First-principles data

Compound	Case	Theory	Remark	Result
splitting of adsorbed O2 into 2 adsorbed oxygen atoms on the ruthenium (0001) surface carrying 5.9 C2H5 species per square nanometer	slab cell with a surface area of 1.02 nm²	harmonic transition-state theory on RPBE//rev-vdW-DF2	any barrier to entering the layer is left out; no saddle was found on the path	log10 of the reactive sticking coefficient at 300 °C, neglecting site blocking by the layer 0.0
*CH3CH2OH → *CH2CH2OH + *H on Mo(110) predosed with bromine to 5.3 atoms nm⁻²	slab cell with a surface area of 1.12 nm²	harmonic transition-state theory on optB88-vdW//rev-vdW-DF2	the same calculation in rev-vdW-DF2 missed its lab check on clean surfaces' barriers; any barrier to entering the layer is left out	log10 of the reactive sticking coefficient at 300 °C, neglecting site blocking by the layer -6.3
POF3 dissociation to PF3 + O on Ir(111) with 2.9 preadsorbed PF3 per nm²	slab cell with a surface area of 1.03 nm²	harmonic transition-state theory on optB88-vdW//rev-vdW-DF2	the same calculation in rev-vdW-DF2 missed its lab check on clean surfaces' barriers; any barrier to entering the layer is left out	log10 of the reactive sticking coefficient at 300 °C, neglecting site blocking by the layer -0.1
decomposition of SiH4* to SiH3* + H* on the Co/Si termination of CoSi(100) in the presence of preadsorbed cobalt (20.5 atoms/nm²)	slab cell with a surface area of 1.17 nm²	harmonic transition-state theory on RPBE//rev-vdW-DF2	the barrier may be too low, as DFT didn't follow the whole path	log10 of the reactive sticking coefficient at 300 °C 0.0